DFT results

With LAK on r2SCAN geometries, we obtain for an O atom (bonded to 1 In and 2 Ga; 3.50 Å from the defect) at an O vacancy (charge +2; the missing O was bonded to 1 Ga and 2 Zn; nearest metals Ga at 2.2 Å, Zn at 2.4 Å, Zn at 2.6 Å, Ga at 3.2 Å and Ga at 3.5 Å) in amorphous In-Ga-Zn oxide (In:Ga:Zn = 1:4:1) (remark: such values missed their lab check; a learned potential made the glass; includes a lasting rearrangement of the glass) a C_Q (e²qQ/h) of ¹⁷O of 4.77 MHz. Calculations on an O atom (bonded to 2 Ga and 1 Zn; 3.41 Å from the defect) at an O vacancy (charge +2; the missing O was bonded to 1 Ga and 2 Zn; nearest metals Zn at 1.9 Å, Ga at 2.2 Å, Zn at 2.6 Å, Ga at 3.2 Å and Ga at 3.9 Å) in amorphous Ga-Zn mixed oxide with a molar Ga-to-Zn ratio of 1:2 with LAK on r2SCAN geometries (remark: such values missed their lab check; a learned potential made the glass; includes a lasting rearrangement of the glass) yield a C_Q (e²qQ/h) of ¹⁷O of 4.57 MHz. With HSE06 on r2SCAN geometries, we obtain for an O atom (bonded to 2 In and 1 Ga; 2.82 Å from the defect) at an O vacancy (charge 0; the missing O was bonded to 1 In and 2 Ga; nearest metals Ga at 1.6 Å, In at 1.7 Å, Ga at 2.2 Å, Zn at 2.9 Å and In at 3.1 Å) in In-Ga-Zn oxide (amorphous, 2:3:1 metal atomic ratio) (remark: such values missed their lab check; a learned potential made the glass) a C_Q (e²qQ/h) of ¹⁷O of 6.09 MHz. Calculations on an O atom (bonded to 1 In, 1 Ga and 1 Zn; 2.27 Å from the defect) at an O vacancy with one H 2.2 Å away (charge -1; as H on metal; the missing O was bonded to 1 In and 2 Ga; the metals nearest to the vacant site are Ga at 1.0 Å, Ga at 1.8 Å, In at 2.7 Å, In at 3.0 Å and Zn at 3.4 Å) in amorphous In-Ga-Zn oxide (In:Ga:Zn = 2:1:1) with HSE06 on r2SCAN geometries (remark: such values missed their lab check; a learned potential made the glass; metals trap two of the electrons, and in HSE06 such forms are almost never as stable as charge +1) yield a C_Q (e²qQ/h) of ¹⁷O of 2.00 MHz. With r2SCAN with semicore states, we obtain for an O atom (bonded to 1 In, 1 Ga and 1 Zn at 1.86 to 2.17 Å) in amorphous In-Ga-Zn oxide (In:Ga:Zn = 2:1:2) (defect-free, quenched sample 5) (remark: such values missed their lab check; a learned potential made the glass) a C_Q (e²qQ/h) of ¹⁷O of 4.43 MHz. With HSE06 on r2SCAN geometries, we obtain for an O atom (bonded to 2 Ga and 1 Zn; 3.24 Å from the defect) at interstitial H (charge -1; as a hydroxyl; nearest metals Ga at 2.4 Å, Zn at 2.5 Å, Zn at 2.5 Å, Ga at 2.6 Å and Ga at 2.7 Å) in amorphous Ga-Zn oxide (Ga:Zn = 5:1) (remark: such values missed their lab check; a learned potential made the glass; metals trap two of the electrons; includes a lasting rearrangement of the glass) a C_Q (e²qQ/h) of ¹⁷O of 3.88 MHz. With r2SCAN meta-GGA, we obtain for an O atom (bonded to 3 In; to 4 In without the defect; 2.97 Å from the defect) at interstitial H (charge -1; as a hydroxyl; nearest metals In at 2.7 Å, In at 2.7 Å, In at 2.9 Å, In at 3.3 Å and In at 3.3 Å) in amorphous In-Zn mixed oxide with a molar In-to-Zn ratio of 5:1 (remark: such values missed their lab check; a learned potential made the glass; metals trap two of the electrons, and in HSE06 such forms are almost never as stable as charge +1; includes a lasting rearrangement of the glass) a C_Q (e²qQ/h) of ¹⁷O of 2.27 MHz and an EFG tensor asymmetry of 0.33. With LAK on r2SCAN geometries, we obtain for an O atom (bonded to 4 In; 3.19 Å from the defect) at interstitial H (charge +1; as a hydroxyl; nearest metals In at 2.5 Å, Zn at 2.5 Å, In at 2.6 Å, In at 2.8 Å and In at 3.0 Å) in amorphous In-Ga-Zn oxide (In:Ga:Zn = 4:1:1) (remark: such values missed their lab check; a learned potential made the glass; the sign means little, as η is near 1) a C_Q (e²qQ/h) of ¹⁷O of -1.67 MHz. With HSE06 on r2SCAN geometries, we obtain for an O atom (bonded to 1 In and 2 Ga; 2.60 Å from the defect) at interstitial H (charge -1; as H on metal; nearest metals In at 1.8 Å, In at 2.1 Å, In at 3.1 Å, Ga at 3.3 Å and Ga at 3.3 Å) in amorphous In-Ga mixed oxide with a molar In-to-Ga ratio of 1:1 (remark: such values missed their lab check; a learned potential made the glass; usually not the lowest form at this charge; includes a lasting rearrangement of the glass) a C_Q (e²qQ/h) of ¹⁷O of 5.51 MHz. With HSE06 on r2SCAN geometries, we obtain for an O atom (bonded to 3 In and 1 Ga; 2.98 Å from the defect) at an O vacancy holding one H (charge -1; as H on metal; the missing O was bonded to 2 In and 2 Ga; nearest metals Ga at 1.8 Å, In at 2.3 Å, In at 2.6 Å, Ga at 3.4 Å and Ga at 3.5 Å) in amorphous In-Ga oxide (In:Ga = 3:1) (remark: such values missed their lab check; a learned potential made the glass; the structure isn't a minimum in HSE06; it may ionize in a larger cell; metals trap two of the electrons, and in HSE06 such forms are almost never as stable as charge +1; includes a lasting rearrangement of the glass) a C_Q (e²qQ/h) of ¹⁷O of -3.34 MHz. With LAK on r2SCAN geometries, we obtain for an O atom (bonded to 3 Ga; 3.54 Å from the defect) at an O vacancy (charge +2; the missing O was bonded to 2 Ga and 1 Zn; nearest metals Ga at 1.9 Å, Zn at 2.1 Å, Ga at 2.6 Å, Ga at 3.2 Å and Zn at 3.3 Å) in In-Ga-Zn oxide (amorphous, 1:3:2 metal atomic ratio) (remark: such values missed their lab check; a learned potential made the glass) a C_Q (e²qQ/h) of ¹⁷O of 4.18 MHz. Calculations on an O atom (bonded to 2 In and 1 Ga at 1.79 to 2.17 Å) in amorphous In-Ga mixed oxide with a molar In-to-Ga ratio of 1:5 (undefected host, quenched structure no. 8) with LAK on r2SCAN geometries (remark: such values missed their lab check; a learned potential made the glass) yield a C_Q (e²qQ/h) of ¹⁷O of 5.02 MHz. With r2SCAN meta-GGA, we obtain for an O atom (bonded to 1 In and 3 Zn; 3.11 Å from the defect) at an O vacancy (charge +2; the missing O was bonded to 2 In and 2 Zn; nearest metals In at 2.1 Å, Zn at 2.2 Å, In at 2.6 Å, Zn at 2.8 Å and In at 3.4 Å) in In-Ga-Zn oxide (amorphous, 5:1:3 metal atomic ratio) (remark: such values missed their lab check; a learned potential made the glass) a C_Q (e²qQ/h) of ¹⁷O of 2.44 MHz and an EFG tensor asymmetry of 0.79. With HSE06 on r2SCAN geometries, we obtain for an O atom (bonded to 3 Ga; 2.44 Å from the defect) at an O vacancy (charge 0; the missing O was bonded to 2 Ga and 1 Zn; nearest metals Ga at 1.4 Å, Zn at 1.7 Å, Ga at 1.8 Å, Zn at 3.3 Å and Ga at 3.5 Å) in amorphous Ga-Zn mixed oxide with a molar Ga-to-Zn ratio of 2:1 (remark: such values missed their lab check; a learned potential made the glass) a C_Q (e²qQ/h) of ¹⁷O of -5.45 MHz. With LAK on r2SCAN geometries, we obtain for an O atom (bonded to 3 In at 2.07 to 2.15 Å) in In-Ga-Zn oxide (amorphous, 10:1:1 metal atomic ratio) (undefected host, quenched structure no. 7) (remark: such values missed their lab check; a learned potential made the glass) a C_Q (e²qQ/h) of ¹⁷O of 5.07 MHz. Calculations on an O atom (bonded to 4 Zn; to 1 In and 3 Zn without the defect; 3.24 Å from the defect) at an O vacancy (charge +2; the missing O was bonded to 3 In and 1 Zn; nearest metals In at 2.0 Å, Zn at 2.3 Å, In at 2.4 Å, In at 2.7 Å and In at 3.5 Å) in amorphous In-Zn mixed oxide with a molar In-to-Zn ratio of 1:3 with r2SCAN meta-GGA (remark: such values missed their lab check; a learned potential made the glass; includes a lasting rearrangement of the glass) yield a C_Q (e²qQ/h) of ¹⁷O of 4.41 MHz and an EFG tensor asymmetry of 0.79. Calculations on an O atom (bonded to 2 In and 1 Zn at 2.06 to 2.11 Å) in amorphous In-Zn mixed oxide with a molar In-to-Zn ratio of 2:1 (undefected host, quenched structure no. 7) with LAK on r2SCAN geometries (remark: such values missed their lab check; a learned potential made the glass) yield a C_Q (e²qQ/h) of ¹⁷O of -1.61 MHz. Calculations on an O atom (bonded to 1 Ga and 3 Zn; 2.71 Å from the defect) at an O vacancy with one H 2.1 Å away (charge -1; as H on metal; the missing O was bonded to 1 Ga and 2 Zn; the metals nearest to the vacant site are Ga at 1.5 Å, Zn at 1.6 Å, Zn at 1.9 Å, Ga at 3.3 Å and Zn at 3.4 Å) in In-Ga-Zn oxide (amorphous, 1:1:4 metal atomic ratio) with HSE06 on r2SCAN geometries (remark: such values missed their lab check; a learned potential made the glass; it may ionize in a larger cell; metals trap two of the electrons, and in HSE06 such forms are almost never as stable as charge +1) yield a C_Q (e²qQ/h) of ¹⁷O of 2.06 MHz. With LAK on r2SCAN geometries, we obtain for an O atom (bonded to 2 In and 2 Ga; 3.27 Å from the defect) at an O vacancy (charge +2; the missing O was bonded to 1 In, 2 Ga and 1 Zn; nearest metals Zn at 2.2 Å, Ga at 2.3 Å, Ga at 2.4 Å, In at 2.5 Å and Zn at 3.4 Å) in amorphous In-Ga-Zn oxide (In:Ga:Zn = 3:1:2) (remark: such values missed their lab check; a learned potential made the glass) a C_Q (e²qQ/h) of ¹⁷O of 2.94 MHz. With LAK on r2SCAN geometries, we obtain for an O atom (bonded to 2 In, 1 Ga and 1 Zn; 3.69 Å from the defect) at an O vacancy with one H 4.0 Å away (charge -1; as H on metal; the missing O was bonded to 1 In, 1 Ga and 1 Zn; the metals nearest to the vacant site are Ga at 1.4 Å, In at 1.7 Å, Zn at 2.2 Å, Zn at 3.3 Å and In at 3.5 Å) in amorphous form of InGaZnO4 (remark: such values missed their lab check; a learned potential made the glass; metals trap two of the electrons, and in HSE06 such forms are almost never as stable as charge +1) a C_Q (e²qQ/h) of ¹⁷O of -2.37 MHz. With r2SCAN meta-GGA, we obtain for an O atom (bonded to 2 In and 2 Zn; 3.54 Å from the defect) at an O vacancy (charge +2; the missing O was bonded to 1 Ga and 3 Zn; nearest metals Zn at 2.1 Å, Zn at 2.3 Å, Ga at 2.9 Å, Zn at 2.9 Å and Zn at 3.4 Å) in amorphous In-Ga-Zn oxide (In:Ga:Zn = 1:1:2) (remark: such values missed their lab check; a learned potential made the glass) a C_Q (e²qQ/h) of ¹⁷O of 1.70 MHz and an EFG tensor asymmetry of 0.49. Calculations on an O atom (bonded to 2 In, 1 Ga and 1 Zn at 1.86 to 2.35 Å) in In-Ga-Zn oxide (amorphous, 1:2:1 metal atomic ratio) (undefected host, quenched structure no. 6) with LAK on r2SCAN geometries (remark: such values missed their lab check; a learned potential made the glass) yield a C_Q (e²qQ/h) of ¹⁷O of -3.37 MHz. Calculations on an O atom (bonded to 2 In and 2 Zn; 2.29 Å from the defect) at an O vacancy holding one H (charge +1; as H on metal; the missing O was bonded to 5 Zn; nearest metals Zn at 1.9 Å, Zn at 2.0 Å, Zn at 2.1 Å, Zn at 2.4 Å and Zn at 2.5 Å) in amorphous In-Zn mixed oxide with a molar In-to-Zn ratio of 1:2 with r2SCAN meta-GGA (remark: such values missed their lab check; a learned potential made the glass) yield a C_Q (e²qQ/h) of ¹⁷O of 2.56 MHz and an EFG tensor asymmetry of 0.15. With r2SCAN meta-GGA, we obtain for an O atom (bonded to 3 In and 1 Ga; 3.28 Å from the defect) at interstitial H (charge -1; as H on metal; nearest metals In at 1.9 Å, In at 2.0 Å, Zn at 2.7 Å, Ga at 2.9 Å and In at 3.4 Å) in In-Ga-Zn oxide (amorphous, 3:1:1 metal atomic ratio) (remark: such values missed their lab check; a learned potential made the glass; usually not the lowest form at this charge) a C_Q (e²qQ/h) of ¹⁷O of 3.79 MHz and an EFG tensor asymmetry of 0.57.